rVV10 gives Ti2SSeTe2 [Pm, No. 6] a lowest optical phonon at the zone centre (negative if imaginary) of 84.10 cm⁻¹.

DFT-r2SCAN gives Pb4SSeTe2 [P3m1, No. 156] a lowest optical phonon at the zone centre (negative if imaginary) of 24.18 cm⁻¹.

DFT-PBEsol gives InGaNAs [Pmn2_1, No. 31] (biaxially strained by -3% in the (001) plane) a lowest optical phonon at the zone centre (negative if imaginary) of 62.73 cm⁻¹.

DFT-PBEsol gives AlZnTa4N2 [P-6m2, No. 187] a lowest optical phonon at the zone centre (negative if imaginary) of 58.36 cm⁻¹.

DFT-PBEsol predicts that Co4Fe [R-3m, No. 166] (keeping the IrCo4 lattice) has a lowest optical phonon at the zone centre (negative if imaginary) of 64.85 cm⁻¹.

DFT-HSE06 predicts that CoZn2MnSe4 [P-42m, No. 111] (-0.75% strain applied along the [001] axis) has a lowest optical phonon at the zone centre (negative if imaginary) of 65.04 cm⁻¹.

DFT-PBEsol gives ordered Sn0.5Ge0.25Si0.25 [R3m, No. 160] a lowest optical phonon at the zone centre (negative if imaginary) of 32.31 cm⁻¹.

BEEF-vdW gives Ni2Ta3 [I4/mmm, No. 139] a lowest optical phonon at the zone centre (negative if imaginary) of 100.4 cm⁻¹.